rigid-ion Morse (force field) predicts that ZrAl6SrO12 (C2) has a V/N of 11.3 A^3/atom.

r²SCAN+D4 predicts that AlB3N4 (P3m1) (biaxially strained by -1% in the (11-20) plane) has an orientationally averaged effective hole mass (harmonic average) of 0.969 m_e.

DFT (PBEsol) gives plumbous fluoride (PbF2) (P42/mnm) a total-energy difference E − E_Pnma of 62.79 meV atom⁻¹.

DFT (PBEsol) predicts that SnGe2Te3 (P4/mmm) (at 4 GPa) has a V/N of 25.9 A^3/atom.

DFT-LDA predicts that WSe3 (P6/mmm) (remark: doubtful: it includes the strain energy of another functional's geometry) has a total-energy difference E − E_P4/ncc of 262.5 meV atom⁻¹.

r²SCAN+rVV10 predicts that TaMoSSe3 (P3m1) (+1% biaxial strain in the (0001) plane) has an electronic density of states near the Fermi level (within about 0.2 eV) of 0.421 states/eV per atom.

DFT (PBEsol) gives SnZrSr2O6 (Amm2) (remark: doubtful) an orientationally averaged effective hole mass (harmonic average) of 1.354 m_e.

DFT (PBE) gives Bi2P2Se3 (R-3m) (remark: doubtful: it includes the strain energy of another functional's geometry) a ΔHf of 0.13 eV atom⁻¹.